Computed values

Compound & Space group & System & Method & Result \\
\hline
graphite (carbon) & P6$_3$/mmc, hexagonal & 2D sheet, 4 ML & rev-vdW-DF2 & mean distance to the nearest neighbour 1.423 Å; height between the outermost atoms 9.975 Å; mean spacing of the layers 3.325 Å \\
matlockite-type lanthanum oxide chloride(100) & - & 4.1 Å thick film & DFT-PBE & mean distance to the nearest neighbour 2.515 Å; distance between the film's outermost nuclei 3.201 Å; shortest distance between two atoms 2.278 Å \\
B20 nickel monosilicide(001) & - & 4.5 Å thick film & DFT-PBE & mean distance to the nearest neighbour 2.298 Å; distance between the film's outermost nuclei 2.844 Å; shortest distance between two atoms 2.281 Å \\
ordered GaP$_{0.5}$Sb$_{0.5}$ & - & (11-20)-oriented film, film thickness ~8 Å, {110}-oriented with respect to the parent cubic axes, As in place of the outermost Sb & DFT (LDA) & mean distance to the nearest neighbour 2.387 Å; height between the outermost atoms 6.641 Å; distance from a replaced site to the nearest atom of the rest of the film 2.432 Å \\
InAl$_2$P$_3$(11-20) & P3m1, trigonal & 6.0 Å thick film & DFT (r2SCAN) & mean distance to the nearest neighbour 2.364 Å; distance between the film's outermost nuclei 4.646 Å; shortest distance between two atoms 2.308 Å \\
Co2FeSi & Fm-3m & (110) surface, 7.9 Å film & DFT-PBE & mean distance to the nearest neighbour 2.385 Å; distance between the film's outermost nuclei 6.041 Å; shortest distance between two atoms 2.338 Å \\
ordered GaSe$_{0.5}$S$_{0.5}$ & P3m1, trigonal & 2D sheet, 3 ML & r2SCAN+D3(BJ) & mean distance to the nearest neighbour 2.393 Å; height between the outermost atoms 20.48 Å; mean spacing of the layers 7.907 Å \\
Al$_3$PAs$_2$(11-20) & P3m1, trigonal & 4.0 Å thick film & DFT-PBE & mean distance to the nearest neighbour 2.367 Å; distance between the film's outermost nuclei 2.554 Å; shortest distance between two atoms 2.306 Å \\